DFT results

Sc$_2$Ga$_4$AlInO$_{12}$ in C2, +2% [100] uniaxial strain
functional: GGA-PBEsol
remark: doubtful
hole mass (harmonic mean over directions): 2.331 m_e

SrCa$_2$TeN$_4$ in Pmn2$_1$
functional: vdW-DF2
remark: doubtful
hole mass (harmonic mean over directions): 2.200 m_e

Mg4HfTiO8 in P-1
functional: GGA-PBEsol
hole mass (harmonic mean over directions): 0.869 m_e

C$_4$H$_{12}$Si in Pnma, at 8 GPa
functional: non-SCC DFTB+LJ (tight binding)
remark: doubtful
hole mass (harmonic mean over directions): 5.835 m_e

Cd$_4$MgHgBe$_2$Te$_8$ in Imm2, [001]–[010] shear strain: +3.6%
functional: r²SCAN
hole mass (harmonic mean over directions): 0.279 m_e
energy relative to the unstrained cell: 3.064 meV/atom
shear stress: 0.862 GPa

CaSbO3 in C2/m
functional: mTASK
remark: doubtful
hole mass (harmonic mean over directions): 0.955 m_e

B$_2$CSe in I-42d, at the lattice parameters of B$_2$CS
functional: mBEEF
hole mass (harmonic mean over directions): 0.331 m_e

TlSeO$_2$F in P2$_1$/m, at the lattice parameters of KSeO$_2$F
functional: GGA-PBEsol
hole mass (harmonic mean over directions): 1.593 m_e

C$_{10}$H$_8$Br$_2$Cl$_2$N$_2$Pt in P-1
functional: r²SCAN
remark: doubtful
hole mass (harmonic mean over directions): 3.754 m_e

Zn$_3$HgS$_3$Se in Amm2
functional: r²SCAN
hole mass (harmonic mean over directions): 0.319 m_e

AuFeFBr$_3$ in P1
functional: rev-vdW-DF2
remark: doubtful
hole mass (harmonic mean over directions): 0.703 m_e

spinel cadmium aluminum oxide, at 4 GPa
functional: WC+SOC
remark: doubtful
hole mass (harmonic mean over directions): 0.726 m_e

BaSr$_2$Lu$_2$O$_6$ in I4/mmm
functional: DFT-LDA
hole mass (harmonic mean over directions): 1.589 m_e

Mg$_2$SnS$_2$Te in P3m1
functional: r²SCAN
hole mass (harmonic mean over directions): 0.467 m_e

Ba$_2$Sr$_2$Se$_3$Te in I4/mmm, at 2 GPa
functional: DFT-LDA
hole mass (harmonic mean over directions): 0.365 m_e

C$_4$H$_6$N$_2$Te$_3$ in P2$_1$/c
functional: mBEEF
hole mass (harmonic mean over directions): 1.755 m_e

CO in Pnma
functional: r2SCAN+D3(BJ)
remark: doubtful
hole mass (harmonic mean over directions): 4.811 m_e

Cu$_2$BiSbS$_2$F$_4$ in Amm2
functional: GGA-PBEsol
remark: doubtful
hole mass (harmonic mean over directions): 0.701 m_e

GaAl7P2As6 in Pm, +2% biaxial strain in the (100) plane
functional: DFT-LDA
hole mass (harmonic mean over directions): 0.231 m_e

Ga$_2$SiSe in Aem2
functional: r2SCAN-L
hole mass (harmonic mean over directions): 0.321 m_e
energy relative to the I-42d order: 23.60 meV/atom

C$_8$H$_{18}$N$_2$O$_4$ in C2/m, at 4 GPa
functional: HSE06+D3(BJ)
remark: doubtful
hole mass (harmonic mean over directions): 1.722 m_e

antimony(V) chloride in P6$_3$/mmc
functional: PBEsol+D3(BJ)
remark: doubtful
hole mass (harmonic mean over directions): 4.828 m_e

C3H5ClN2Se in P21/c
functional: HSE06+D3
remark: doubtful
hole mass (harmonic mean over directions): 3.735 m_e

C$_{14}$H$_{12}$Ag$_2$F$_6$N$_4$O$_4$ in P-1
functional: rVV10
remark: doubtful
hole mass (harmonic mean over directions): 2.826 m_e